Crystal  Symmetry  Theory  Result
C18H26N4NiO4  P-1, #2  r²SCAN+rVV10  depth of the other spin channel's band edge below the valence band maximum 0.29 eV; spin splitting between the conduction band edges 0.33 eV
KAlF4  P4/mmm  DFT-r2SCAN  electron effective mass in the ab plane 0.55 m_0; electron mass parallel to the c-axis 0.56 m_0
Sc2CoGeSi  C2/m  DFT-r2SCAN  magnetic moment per atom 0.00 μB/atom
NiCo2AsO6  R3  r²SCAN+U  m_e* 11.00 m_0
TlLa(SO3)2  C2/c  DFT-r2SCAN  calculated VBM–CBM gap 3.95 eV
C20H26MnN4O12S2  P-1  r²SCAN+rVV10  depth of the other spin channel's band edge below the valence band maximum 1.96 eV; spin splitting between the conduction band edges 0.00 eV
ZrBa4N4  P-1, #2  DFT-r2SCAN  m*_h (31° off [11−1]) 0.99 m_0; m*_h (12° off [101]) 1.0 m_0; m*_h (21° off [1−1−1]) 4.2 m_0
AlZn3Y  I4mm, #107  DFT-r2SCAN  Y 4d partial density of states at the Fermi level per eV per Y atom 0.80; Zn 3d partial density of states at the Fermi level per eV per Zn atom 0.010; Al 3p partial density of states at the Fermi level per eV per Al atom 0.28
CaBiGa2O6  R3  DFT-r2SCAN  nearest-neighbour Ga–O distance 1.94 angstrom; nearest-neighbour Bi–O distance 2.25 angstrom; nearest-neighbour Ca–O distance 2.31 angstrom
AlSO4F  C2/c, #15  DFT-r2SCAN  magnitude of the S quadrupole coupling constant 1.66 MHz; highest pure quadrupole resonance frequency of sulfur 0.832 MHz; main component V_zz of the EFG tensor at F 11.6 ×10²¹ V/m²; EFG asymmetry parameter η at the F site 0.21
Ga2Au3La2  Cmcm, #63  DFT-r2SCAN  unscreened Drude plasma frequency ħω_p 3.25 eV; minimum unscreened ħω_p over polarizations 2.84 eV; energy of the lowest-lying plasmon 12.79 eV; Q_LSP (−ε′/ε″) at 633 nm 0.17; solar absorptance α_s (opaque) 41 %; daylight transmittance of a 10 nm film 26 %
TiNi4As2  P42/mnm  DFT-r2SCAN  avg. spin mag. moment per Ti (own + induced) 0.75 μB
Cd2Cl3F  C2/m  r²SCAN with spin–orbit coupling  energy separation of the spin-split valence bands 0.00 meV; spin-splitting coefficient α_VB 0.00 eV Å; spin-orbit-induced spin splitting in the conduction band 0.00 meV; spin-splitting strength α in the conduction band 0.00 eV Å
URbOS2  P21/m, #11  r²SCAN+rVV10  m_e* 32.00 m_0
HgCd4O5  I4/m  DFT-r2SCAN  real part ε_1 of the complex permittivity for 633 nm light 7.5; ε_2 at 633 nm 2.8
PdAu8In2  C2/m  DFT-r2SCAN  D(E_F) with spin-orbit interaction 0.31 per eV per atom